DFT results

[r2SCAN, with a whole hole] Fe2Ti2Ba2As4O [I4/mmm]: cross-section at the first peak of the O K edge with a whole hole = 1.035 Mb